hydrogen interstitial (H_i) in the vicinity of the Si(001)–SiO₂ interface (structural model 3), 8.3 Å into the Si from interface 1, bonded to 2 Si at charge +1, bonded to 1 Si at charge -1, Fermi level at the VBM of Si, against H2 molecules / HSE06 (remark: one site in one model; not checked against measurements) / E^f (q = +1): 0.88 eV / E^f (q = 0): 1.75 eV / E^f (q = -1): 2.40 eV
clean Ru(0001) vs. amorphous Ta₂O₅ with 4.7 OH/nm², initial uptake of tricarbonyl(trimethylenemethane)ruthenium after the inhibitor trimethoxy(propyl)silane (100 Pa; a full layer wherever it stays), precursor partial pressure 10 Pa / transition-state theory on r²SCAN+rVV10 (no better than guessing on published processes) (remark: this method missed its lab check on sticking probabilities; first steps on ideal surfaces, not a film's selectivity; one patch of a glass that a learned potential made; the slab has a lower form; this approach missed its lab check on selectivity; uptake on Ru(0001) may be too high; uptake on Ta2O5 may be too high) / orders of magnitude by which uptake on Ru(0001) is faster than on Ta₂O₅ at 150 °C: 7.8 / orders of magnitude by which uptake on Ru(0001) is faster than on Ta₂O₅ at 250 °C: 6.9
one He atom on free-standing graphene with a six-atom hole (one ring) / r²SCAN+rVV10 / ΔZPVE at the translocation transition state (free gas as reference): 0.021 eV
zinc-blende Ge₀.₅Si₀.₅, O_Ge center / HSE06 / distance between O and its nearest neighbor Si in the 0 charge state: 1.70 Å / O dopant offset from the lattice site at q = 0: 0.99 Å / distance between O and its nearest neighbor Si in the -1 charge state: 1.68 Å / O dopant offset from the lattice site at q = -1: 1.26 Å
layered hexagonal (held flat) Ga0.75Sc0.25N with compensating vacancies on 4.17% of the cation sites and compensating vacancies on 4.17% of the N sites, cell and ions relaxed to zero stress, single Ga₃₄Sc₁₂N₄₆ SQS cell / r²SCAN+rVV10 / unit-cell dimension a: 3.405 Å / unit-cell edge c: 4.548 Å
the gas-phase reaction Zr(NEtMe)(OMe)3 → ZrH(OMe)3 + MeN=CHMe / PBE0-D3(BJ) (remark: not checked against measurements; the saddle lies below the separated products) / enthalpy of activation, ΔH‡, at T = 298 K for one step: 163.7 kJ/mol / ΔS‡ (298 K, 1 bar), one step: -9 J/(mol K)
zinc monoxide, Au_Zn center, charge +2, spin 1/2, about Cs symmetry, nucleus: Zn with 4 O at 1.93 to 2.05 Å, 2.03 Å from the atom with the most spin / HSE06 / ⁶⁷Zn electric quadrupole coupling e²qQ/h: 26.9 MHz / η: 0.32 / integrated spin magnetization in the atom's Voronoi volume: -0.002 electrons / integrated s spin density inside the atomic PAW sphere: -0.003 electrons / atomic p spin population ρp (PAW sphere): -0.003 electrons / d-orbital spin population in the atom's PAW sphere: 0.003 electrons
CH₃CH(C)OH* fragmentation step giving CH₃CHC* + OH* on an Co(0001) slab / r²SCAN+rVV10//rev-vdW-DF2 (remark: the same calculation in rev-vdW-DF2 missed its lab check) / forward barrier Ea,fwd, referenced to the adsorbed reactant: 0.56 eV
defect complex of an oxygen vacancy and an added hydrogen atom near the a-Al₂O₃/a-In₃GaZn₂O₈ heterointerface, 1.3 angstroms inside the In₃GaZn₂O₈ (amorphous) from interface 1 / r2SCAN (remark: one site in one model; a nearby site is lower; a lower state of another sort isn't counted; a lower structure may be missing; the passivant doesn't stay bonded at the defect; not checked against measurements) / binding energy of H relative to a free H atom (positive if bound), charge state +2 before and after binding: 2.33 eV
otherwise H-covered Si(001)-2×1, with its top layer of Ge, band of the symmetric Ge-B stretch of BH2 bonded to two Ge (one mode per cell) at the reacting site after the step B2H6(g) → BH3* + BH3(g) (at the two atoms of one dimer (bare Ge and bare Ge)), supercell cross-section 2.4 nm² / r²SCAN+rVV10 (remark: the product may have lower forms) / ⟨d⟩ of the stretching bonds: 2.161 Å / Cartesian spring constant between the bonded atoms along the internuclear axis: 5.8 eV/Å² / fraction of the band's vibrational character from the assigned motion: 79 %
gas-phase reaction e + CoCl(CO)₂ → CO⁺ + CoCl(CO) + 2e / CCSD(T)//ωB97X-D3(BJ) (remark: not checked against measurements) / 0 K thermochemical limit for the reaction: 14.96 eV
HfZrO4 (Cmmm), interstitial Cr, with the pure elements as reservoirs / rev-vdW-DF2 with HSE06 band edges (remark: a lower state may be missing; not checked against measurements) / ΔHf (EF = E_VBM + Eg/2): 0.05 eV / stable charge state q at midgap EF: 3 e
polar orthorhombic (Pca21) Hf0.5Zr0.5O2 with Cd on 9.38% of the cation sites and compensating vacancies on 4.69% of the O sites, stress-free, one quasi-random Zr15Hf14Cd3O61 cell / r²SCAN+rVV10 (remark: not checked against measurements; the polar phase is strongly distorted; a more distorted form of the stress-free polar phase is lower) / Hill-averaged bulk modulus: 201 GPa / GH: 77 GPa
monoclinic (P21/c) ZrO2 with Mg on 6.25% of the cation sites and compensating vacancies on 3.12% of the O sites, clamped to the polar phase's (111) plane at +2% biaxial strain, in its own lowest orientation, one quasi-random Zr30Mg2O62 cell / HSE06 on r²SCAN+rVV10 geometries (remark: not checked against measurements) / calculated VBM–CBM gap (counting any defect levels): 5.2 eV
Pt-Cu-In compound Pt₂CuIn (P4/mmm) / r2SCAN / length of lattice vector a: 4.041 Å / unit-cell edge length c: 3.776 Å
the gas-phase dissociation CuCp(CNMe)⁻ → Cu(CNMe)⁻ (as loosely held pieces) + Cp, CNMe: methyl isocyanide / ωB97M-V//ωB97X-D3(BJ) (remark: not checked against measurements; the ion is at best metastable; a dipole-bound anion wouldn't show in this basis) / dissociation energy D_0: 2.78 eV